We ran r²SCAN on Sr6YSc(BO3)6 in R-3 and found that its average Bader charge of Sr is 1.66 e, its average Bader charge of Y is 2.30 e, its average Bader charge of Sc is 2.13 e, its average Bader charge of B is 2.39 e and its average Bader charge of O is -1.60 e.

When Heusler Ni2TiGa is calculated with r²SCAN, the average Bader charge of Ni is -0.70 e, the average Bader charge of Ti is 1.41 e and the average Bader charge of Ga is -0.02 e.

We ran r²SCAN on La2Mg2Sn3 in C2/m and found that its average Bader charge of La is 1.45 e, its average Bader charge of Mg is 1.45 e and its average Bader charge of Sn is -1.93 e.

When MgMnV2O6 in Cm is calculated with r2SCAN+U, the average Bader charge of Mg is 1.76 e, the average Bader charge of Mn is 1.54 e, the average Bader charge of V is 2.19 e and the average Bader charge of O is -1.28 e.

When Rb2MnO3 in Cmcm is calculated with r2SCAN+U, the average Bader charge of Rb is 0.84 e, the average Bader charge of Mn is 1.89 e and the average Bader charge of O is -1.19 e.

We ran r²SCAN on RhIr(BO3)2 in R-3 and found that its average Bader charge of Rh is 1.46 e, its average Bader charge of Ir is 1.61 e, its average Bader charge of B is 2.42 e and its average Bader charge of O is -1.32 e.

We ran r2SCAN+rVV10 on Rb2CrSe2 in Ibam and found that its average Bader charge of Rb is 0.78 e, its average Bader charge of Cr is 1.01 e and its average Bader charge of Se is -1.29 e.

When Pr3Si2O7Cl3 in P21 is calculated with r²SCAN, the average Bader charge of Pr is 2.28 e, the average Bader charge of Si is 3.32 e, the average Bader charge of O is -1.60 e and the average Bader charge of Cl is -0.76 e.

We ran r²SCAN on Ba6Lu2Mo3O18 in R-3m and found that its average Bader charge of Ba is 1.61 e, its average Bader charge of Lu is 2.17 e, its average Bader charge of Mo is 2.85 e and its average Bader charge of O is -1.25 e.

We ran r²SCAN on CaAl2Si3O10 in Cc and found that its average Bader charge of Ca is 1.69 e, its average Bader charge of Al is 2.58 e, its average Bader charge of Si is 3.34 e and its average Bader charge of O is -1.69 e.

We ran r2SCAN+rVV10 on Ta2Se3S6 in P-1 and found that its average Bader charge of Ta is 2.16 e, its average Bader charge of Se is 0.13 e and its average Bader charge of S is -0.79 e.

We ran r²SCAN on Zr4CoCuP2 in Pm and found that its average Bader charge of Zr is 1.46 e, its average Bader charge of Co is -1.34 e, its average Bader charge of Cu is -1.17 e and its average Bader charge of P is -1.68 e.

When Sr2CuAu4Zn3 in P-4m2 is calculated with r²SCAN, the average Bader charge of Sr is 1.46 e, the average Bader charge of Cu is 0.01 e, the average Bader charge of Au is -0.96 e and the average Bader charge of Zn is 0.30 e.

When La2Fe9Al in Cmmm is calculated with r²SCAN, the average Bader charge of La is 1.33 e, the average Bader charge of Fe is -0.37 e and the average Bader charge of Al is 0.71 e.

We ran r²SCAN on Ag4Si in P-421c and found that its average Bader charge of Ag is -0.04 e and its average Bader charge of Si is 0.18 e.

We ran r²SCAN on BaSeO4 in P21/c and found that its average Bader charge of Ba is 1.71 e, its average Bader charge of Se is 2.97 e and its average Bader charge of O is -1.17 e.

We ran r2SCAN+U on Sr2CaCu3O6 in P4/mmm and found that its average Bader charge of Sr is 1.60 e, its average Bader charge of Ca is 1.58 e, its average Bader charge of Cu is 0.92 e and its average Bader charge of O is -1.26 e.

We ran r²SCAN on YScO3 in P63cm and found that its average Bader charge of Y is 2.24 e, its average Bader charge of Sc is 2.07 e and its average Bader charge of O is -1.44 e.

We ran r²SCAN on Ca2Ag5Ga3 in Cmc21 and found that its average Bader charge of Ca is 1.39 e, its average Bader charge of Ag is -0.50 e and its average Bader charge of Ga is -0.09 e.

When Cs2NbCl5F in I4mm is calculated with r2SCAN+rVV10, the average Bader charge of Cs is 0.88 e, the average Bader charge of Nb is 2.31 e, the average Bader charge of Cl is -0.68 e and the average Bader charge of F is -0.68 e.

When Zr2Ni2Cu in Immm is calculated with r²SCAN, the average Bader charge of Zr is 1.42 e, the average Bader charge of Ni is -1.14 e and the average Bader charge of Cu is -0.57 e.

When AgAu2Zn3 in Cmmm is calculated with r²SCAN, the average Bader charge of Ag is -0.18 e, the average Bader charge of Au is -0.69 e and the average Bader charge of Zn is 0.52 e.

When HfMnCu4 in F-43m is calculated with r²SCAN, the average Bader charge of Hf is 1.56 e, the average Bader charge of Mn is 0.46 e and the average Bader charge of Cu is -0.50 e.

We ran r²SCAN on PrInO3 in Pnma and found that its average Bader charge of Pr is 2.21 e, its average Bader charge of In is 1.93 e and its average Bader charge of O is -1.38 e.

When YAc(BO3)2 in C2/c is calculated with r²SCAN, the average Bader charge of Y is 2.33 e, the average Bader charge of Ac is 2.38 e, the average Bader charge of B is 2.40 e and the average Bader charge of O is -1.59 e.

We ran r²SCAN on PdCuIn4 in P4/mmm and found that its average Bader charge of Pd is -0.91 e, its average Bader charge of Cu is -0.50 e and its average Bader charge of In is 0.35 e.

When Ba8V7O22 in C2/m is calculated with r2SCAN+U, the average Bader charge of Ba is 1.61 e, the average Bader charge of V is 2.07 e and the average Bader charge of O is -1.25 e.

We ran r²SCAN on Sc5Rh4Ga in P4/mmm and found that its average Bader charge of Sc is 1.55 e, its average Bader charge of Rh is -1.63 e and its average Bader charge of Ga is -1.24 e.

When Ti6RhC4 in Cmcm is calculated with r²SCAN, the average Bader charge of Ti is 1.61 e, the average Bader charge of Rh is -1.92 e and the average Bader charge of C is -1.93 e.

We ran r²SCAN on La2Co14B in P42/mnm and found that its average Bader charge of La is 1.36 e, its average Bader charge of Co is -0.15 e and its average Bader charge of B is -0.61 e.

We ran r2SCAN+rVV10 on Ba5Mg2Sb5F in Cmcm and found that its average Bader charge of Ba is 1.33 e, its average Bader charge of Mg is 1.48 e, its average Bader charge of Sb is -1.75 e and its average Bader charge of F is -0.88 e.

We ran r²SCAN on ordered Ti2Ga0.5Al0.5 in C2/m and found that its average Bader charge of Ti is 0.56 e, its average Bader charge of Ga is -1.37 e and its average Bader charge of Al is -0.87 e.